With r²SCAN, we obtain for Sr2PdGe2O7 (space group C2/c) an energy of formation of -2.2 eV per atom.
With r²SCAN, we obtain for Ba(OH)2·H2O (space group Cm) an energy of formation of -1.6 eV per atom. Experiment gives Ba(OH)2(H2O) (phase not stated) a formation enthalpy of -298.4 kcal/mol (298 K).
Calculations on Cu5BrCl4 (space group I-4) with GGA-PBE yield an energy of formation of -0.4 eV per atom.
Calculations on RuO2 (space group P42/mnm) with r²SCAN yield an energy of formation of -1.2 eV per atom. When it is measured, the formation enthalpy is -72.8 kcal/mol (298 K).
Calculations on ScNi2As2 (space group I4/mmm) with r²SCAN yield an energy of formation of -0.7 eV per atom.
With r²SCAN, we obtain for La(CN)3 (space group P63/m) an energy of formation of -0.2 eV per atom.
With r2SCAN+U, we obtain for alphaII-vanadium oxyphosphate an energy of formation of -2.4 eV per atom. In the lab, VO(PO4) (phase not stated) shows a formation enthalpy of -1658.5 kJ/mol, or -2.4556 eV/atom (298 K).
With r²SCAN, we obtain for Pb3Bi2Si3O12 (space group P21) an energy of formation of -2.1 eV per atom.
Calculations on Li5BO4 (space group Pmmn) with r2SCAN+rVV10 yield an energy of formation of -2.3 eV per atom.
With r²SCAN, we obtain for SrAu2Sn2 (space group P4/nmm) an energy of formation of -0.6 eV per atom.
With r²SCAN, we obtain for Pd3O4 (space group Pm-3n) an energy of formation of -0.4 eV per atom.
Calculations on CsBiZrS4 (space group Pmc21) with r2SCAN+rVV10 yield an energy of formation of -1.3 eV per atom.
With r2SCAN+U+rVV10, we obtain for spinel cobalt(II) orthosilicate an energy of formation of -2.0 eV per atom. As measured, Co2SiO4 (Pnma) has a formation enthalpy of -353 kcal/mol (single crystal, 298 K).
Calculations on Ti2Co3Ni3 (space group P63/mmc) with r²SCAN yield an energy of formation of -0.3 eV per atom.
With GGA-PBE, we obtain for ZrOs (space group Pm-3m) an energy of formation of -0.5 eV per atom.
Calculations on lithium barium phosphate (LiBaPO4) (space group I-4) with r²SCAN yield an energy of formation of -2.9 eV per atom.
With r2SCAN+rVV10, we obtain for CsBe4AsP2 (space group P4/mmm) an energy of formation of -0.4 eV per atom.
With HSE, we obtain for CsAlTe2 (space group I4/mcm) an energy of formation of -0.9 eV per atom.
Calculations on AgHgSI (space group P212121) with r2SCAN+D3 yield an energy of formation of -0.2 eV per atom.
Calculations on Rb2Fe(SO4)F2 (space group P21) with r2SCAN+U yield an energy of formation of -2.2 eV per atom.
With r2SCAN+U, we obtain for chromium dioxide (CrO2) (space group P41212) an energy of formation of -1.8 eV per atom. Measurements on CrO2 (P42/mnm) find a formation enthalpy of -143 kcal/mol.
With r²SCAN, we obtain for Cr4GeS8 (space group F-43m) an energy of formation of -0.9 eV per atom.
Calculations on MgVN2 (space group R-3m) with r²SCAN yield an energy of formation of -1.2 eV per atom.
With r2SCAN+U, we obtain for V3Tc2F15 (space group P1) an energy of formation of -2.8 eV per atom.